First-principles data

With hybrid DFT (HSE06), we obtain for a vacancy on the aluminum sublattice neighboring an yttrium atom occupying an aluminum lattice site in wurtzite aluminum nitride (spin magnetic moments of 1 and 0 μB in charge states -2 and -3, respectively, metastable in charge state -3) a (2−/3−) level relative to the valence band maximum of 2.90 eV and a (2−/3−) level's depth below the conduction band minimum of 2.70 eV.
Calculations on an extra Mo atom in amorphous Ga2O3 (mean over cells' lowest sites) with DFT (r2SCAN) (remark: not checked against measurements; a learned potential made the glass) yield a (5+/4+) level relative to the valence band maximum of 0.62 eV and a (4+/3+) level relative to the valence band maximum of 1.33 eV.
With hybrid DFT (HSE06), we obtain for a potassium atom occupying a zinc lattice site in rhombohedral ZnInGaO4 (indium gallium zinc oxide) (space group No. 160) (remark: a lower state may be missing; the host's gap may be too narrow; not checked against measurements) an acceptor ionization energy (0/−) of 0.71 eV and a (0/−) level's depth below the conduction band minimum of 2.33 eV.
With DFT (r2SCAN), we obtain for zinc in an interstitial position in zinc-blende SiGe (ordered alloy, lowest-energy configuration for each charge state) (remark: not checked against measurements) a (+/0) level relative to the valence band maximum of 0.24 eV, a pressure dependence of the (+1/0) level above E_V, d(E_T − E_V)/dP of -1 meV/GPa and a pressure coefficient of the (+1/0) transition level relative to the conduction band, as depth below the CBM of -17 meV/GPa.
Calculations on a phosphorus atom occupying an oxygen lattice site in corundum (alumina) (lowest-energy configuration for each charge state) with hybrid DFT (HSE06) (remark: not checked against measurements) yield an acceptor ionization energy (0/−) of 4.41 eV, a pressure dependence of the (0/-1) level above E_V, d(E_T − E_V)/dP of 18 meV/GPa and a pressure coefficient of the (0/-1) transition level relative to the conduction band, as depth below the CBM of 33 meV/GPa.
With r2SCAN+rVV10, we obtain for Br_S defect in a free-standing 2H-WS2 monolayer (remark: such values missed their lab check) a (+/0) level relative to the valence band maximum of 1.27 eV, a donor ionization energy (+/0) of 0.70 eV, a vacuum-aligned ε(+1/0) of -4.68 eV, an acceptor ionization energy (0/−) of 2.14 eV, a (0/−) level's depth below the conduction band minimum of -0.16 eV and a vacuum-aligned ε(0/-1) of -3.82 eV.
Calculations on a ruthenium atom occupying a hafnium lattice site in monoclinic hafnium oxide (space group No. 14) (lowest-energy configuration for each charge state) with hybrid DFT (HSE06) (remark: not checked against measurements) yield an acceptor ionization energy (0/−) of 2.74 eV, a pressure dependence of the (0/-1) level above E_V, d(E_T − E_V)/dP of 14 meV/GPa and a pressure coefficient of the (0/-1) transition level relative to the conduction band, as depth below the CBM of -14 meV/GPa.
With r2SCAN with HSE06 band edges, we obtain for gold in an interstitial position in α-quartz silica (space group No. 154) (remark: a lower state may be missing; spin-orbit coupling matters here, and is left out; less sure for a partly filled d or f shell; an unsure finite-size correction; the carriers may be the host's own; a charge may not be stable; the host's gap may be too narrow) a (2+/+) level relative to the valence band maximum of 0.82 eV and a (2+/+) level's depth below the conduction band minimum of 6.97 eV.
With DD-r2SCAN, we obtain for a gold substitutional in diamond cubic silicon (space group No. 227) (lowest-energy configuration for each charge state) (remark: the spin is unsure) an acceptor ionization energy (0/−) of 0.62 eV, a pressure dependence of the (0/-1) level above E_V, d(E_T − E_V)/dP of -2 meV/GPa and a pressure coefficient of the (0/-1) transition level relative to the conduction band, as depth below the CBM of -15 meV/GPa. Experimentally, Si (Fd-3m) has a defect level above the valence band of 0.62 eV (for Au, acceptor, substitutional).
With r2SCAN+rVV10 with HSE06 band edges, we obtain for Ti on W's site in 2H-WSe2 (space group P63/mmc) (remark: less sure for a partly filled d or f shell; this method missed its lab check) a (−/2−) level relative to the valence band maximum of 0.81 eV and a (−/2−) level's depth below the conduction band minimum of 0.69 eV.
Calculations on a nitrogen atom occupying a selenium lattice site in orthorhombic GeAsSe (space group No. 52) with r2SCAN+rVV10 with HSE06 band edges (remark: this method missed its lab check) yield a (+/0) level relative to the valence band maximum of 0.39 eV, a donor ionization energy (+/0) of 1.88 eV, an acceptor ionization energy (0/−) of 0.77 eV and a (0/−) level's depth below the conduction band minimum of 1.50 eV.
Calculations on Cu dissolved interstitially in amorphous silicon nitride SiN:H with 20% H (most stable site in each amorphous cell, cell-averaged) with DD-PBE0 on r2SCAN geometries (remark: not checked against measurements; the glass is a bond-switching model; the guest binds to a flaw of the glass in some cells) yield a (2+/+) level relative to the valence band maximum of 0.92 eV and a (+/−) level relative to the valence band maximum of 3.47 eV.
With hybrid DFT (HSE06), we obtain for carbon in an interstitial position in β-silicon nitride (spin magnetic moments of 1 and 2 μB in charge states +1 and 0, respectively, metastable in charge state +1) a (+/0) level relative to the valence band maximum of 1.09 eV and a donor ionization energy (+/0) of 4.68 eV.
With hybrid DFT (HSE06), we obtain for the vanadium substitutional V_Hf in free-standing ML 1T-HfS2 (remark: one charge is never the lowest in HSE06 (negative U); such values missed their lab check) a (2+/+) level relative to the valence band maximum of 0.09 eV, a (2+/+) level's depth below the conduction band minimum of 2.09 eV and a vacuum-aligned ε(+2/+1) of -6.97 eV.
Calculations on Mo vacancy (V_Mo) in an unsupported 2H-MoS2 monolayer with r2SCAN+rVV10 (remark: such values missed their lab check) yield a (−/2−) level relative to the valence band maximum of 1.94 eV, a (−/2−) level's depth below the conduction band minimum of -0.17 eV and a vacuum-aligned ε(-1/-2) of -4.22 eV.
With hybrid DFT (HSE06), we obtain for the nitrogen-on-oxygen substitutional defect in amorphous indium-gallium-zinc oxide (In:Ga:Zn molar ratio of 5:1:3) (O site originally coordinated by two Zn at 1.91 and 1.98 Å and two In at 2.16 and 2.23 Å) (remark: a learned potential made the glass; not checked against measurements, and a related check on crystals missed; one site in one model) a (+/−) level relative to the valence band maximum of 1.22 eV.
With PBEsol on r2SCAN geometries, we obtain for an Ir atom dissolved interstitially in amorphous HfO2 (most stable site in each amorphous cell, cell-averaged) (remark: not checked against measurements; a learned potential made the glass) a (3+/+) level relative to the valence band maximum of 1.39 eV and a (+/−) level relative to the valence band maximum of 2.53 eV.
Calculations on a vacancy on the zirconium sublattice neighboring a vacancy on the oxygen sublattice in monoclinic HfZrO4 (HZO) (space group No. 7) (ordered alloy, lowest-energy configuration for each charge state) with DFT (r2SCAN) (remark: not checked against measurements) yield a (2−/3−) level relative to the valence band maximum of 4.17 eV, a pressure dependence of the (-2/-3) level above E_V, d(E_T − E_V)/dP of 6 meV/GPa and a pressure coefficient of the (-2/-3) transition level relative to the conduction band, as depth below the CBM of 7 meV/GPa.
Calculations on an extra Ga atom in amorphous sp²-bonded BN (most stable site in each amorphous cell, cell-averaged) with r2SCAN+rVV10 on r2SCAN geometries (remark: not checked against measurements; the glass is a bond-switching model; charge or spin leaves the guest in some cells; an electronic state is unsure; a charge between them is left out, as it didn't stay on the guest; inside a band) yield a (3+/+) level relative to the valence band maximum of -0.77 eV.
Calculations on Cd on Si's site in Si2ON2 (space group Cmc21) with hybrid DFT (HSE06) (remark: a charge may not be stable; the host's gap may be too narrow) yield a (2+/0) level relative to the valence band maximum of 0.89 eV and a (2+/0) level's depth below the conduction band minimum of 5.70 eV.
With DFT (r2SCAN), we obtain for a cobalt atom occupying a zirconium lattice site in m-zirconia (M_tot = 5 μ_B at q = 0, M_tot = 4 μ_B at q = -1) (remark: the spin is unsure; this method missed its lab check) an acceptor ionization energy (0/−) of 0.61 eV and a (0/−) level's depth below the conduction band minimum of 3.54 eV.
With DFT (r2SCAN), we obtain for the O-site N dopant in a-Ga2O3 (in place of an O atom that had three Ga nearest neighbors at 1.84, 1.84 and 1.91 Å) (remark: a learned potential made the glass; not checked against measurements, and a related check on crystals missed; one site in one model; may include the glass's own relaxation) a (+/−) level relative to the valence band maximum of 0.74 eV.
Calculations on a tungsten atom occupying a carbon lattice site in zinc-blende silicon carbide with r2SCAN with HSE06 band edges + a polaron self-interaction correction (remark: spin-orbit coupling matters here, and is left out; less sure for a partly filled d or f shell) yield a (2+/+) level relative to the valence band maximum of 1.23 eV and a (2+/+) level's depth below the conduction band minimum of 1.00 eV.
With DD-r2SCAN, we obtain for hydrogen in an interstitial position neighboring hydrogen in an interstitial position in cubic yttrium oxide (lowest-energy configuration for each charge state) (remark: the pair may not be bound; not checked against measurements) a (2+/0) level relative to the valence band maximum of 3.82 eV, a pressure dependence of the (+2/0) level above E_V, d(E_T − E_V)/dP of -1 meV/GPa and a pressure coefficient of the (+2/0) transition level relative to the conduction band, as depth below the CBM of 30 meV/GPa.
Calculations on a tungsten atom occupying a lanthanum lattice site in A-lanthanum oxide with G₀W₀@r2SCAN + r2SCAN relaxation energies (remark: spin-orbit coupling matters here, and is left out; less sure for a partly filled d or f shell; r2SCAN misplaces the host's 4f levels; the host's gap may be too narrow; not converged with the cell's size; not checked against measurements) yield a (3+/2+) level relative to the valence band maximum of 3.33 eV and a (2+/0) level relative to the valence band maximum of 3.70 eV.
Calculations on a magnesium atom occupying a titanium lattice site in cubic strontium titanate with hybrid DFT (HSE06) (remark: the host's gap is unsure) yield a (0/2−) level relative to the valence band maximum of 0.54 eV and a (0/2−) level's depth below the conduction band minimum of 2.79 eV.
Calculations on a cobalt atom occupying a magnesium lattice site in B1 magnesium oxide with G₀W₀@r2SCAN + r2SCAN relaxation energies (remark: less sure for a partly filled d or f shell; the host's gap may be too narrow; not converged with the cell's size; not checked against measurements) yield a (2+/+) level relative to the valence band maximum of 1.28 eV.
With hybrid DFT (HSE06), we obtain for substitutional Pb on the B site (Pb_B) in freestanding monolayer h-BN (remark: a charge is only barely stable; such values missed their lab check) a (+/0) level relative to the valence band maximum of 0.01 eV and a vacuum-aligned ε(+1/0) of -6.56 eV.
With DFT (r2SCAN), we obtain for O_i in a-In-Ga-O (In:Ga = 1:5) (at a site where it rests at charge 0 as a peroxide ion, with O bonded to Ga at 1.88 Å, In at 2.13 Å, and O bonded to Ga at 1.86 Å) (remark: a learned potential made the glass; not checked against measurements, and a related check on crystals missed; one site in one model; includes a lasting rearrangement of the glass) a (0/2−) level relative to the valence band maximum of 0.86 eV.
Calculations on an extra Se atom on the S side of free-standing Janus monolayer MoSSe in the 2H phase with r2SCAN+rVV10+SOC (remark: such values missed their lab check) yield a (+/0) level relative to the valence band maximum of -0.25 eV, a donor ionization energy (+/0) of 1.85 eV and a vacuum-aligned ε(+1/0) of -6.07 eV.
Calculations on Co adatom on free-standing monolayer 2H-MoTe2 with hybrid DFT (HSE06) (remark: the same atoms are lower as another defect; such values missed their lab check) yield a (+/0) level relative to the valence band maximum of 0.85 eV, a donor ionization energy (+/0) of 0.72 eV and a vacuum-aligned ε(+1/0) of -4.36 eV.
With r2SCAN+rVV10, we obtain for an adsorbed As atom on an isolated single layer of 2D arsenic in the buckled honeycomb phase (remark: depends on the cell's size; such values missed their lab check) a (+/0) level relative to the valence band maximum of -0.18 eV, a donor ionization energy (+/0) of 2.10 eV, a vacuum-aligned ε(+1/0) of -5.85 eV, an acceptor ionization energy (0/−) of 1.44 eV, a (0/−) level's depth below the conduction band minimum of 0.48 eV and a vacuum-aligned ε(0/-1) of -4.23 eV.